Simulation summary

Compound	Space group	Case	Theory	Result
Gd1 Na1 O6 Ti2	Pmn2₁	-	DFT (r2SCAN)	formation energy -3.3 eV per atom
In1 S1	I4/mmm	-	DFT (r2SCAN)	field gradient Vzz (In) -22.5 ×10²¹ V/m²; field gradient's asymmetry (In) 0.00; quadrupole coupling size (In) 419 MHz; highest NQR line (In) 69.9 MHz; field gradient Vzz (S) 2.59 ×10²¹ V/m²; field gradient's asymmetry (S) 0.00
In2 La12 Ru3	I4/mmm	99Ru Mössbauer resonance	DFT (r2SCAN)	mean isomer shift against Ru metal 0.13 mm/s
I6 K2 Se1	I4/m	-	r2SCAN+rVV10	electron density of states mass 1.6 m_e; effective density of conduction states at 300 K 5e+19 per cm³; distance to the next conduction band 0.70 eV; hole mass 1.1 m_e; hole density of states mass 7.7 m_e; effective density of valence states at 300 K 5.3e+20 per cm³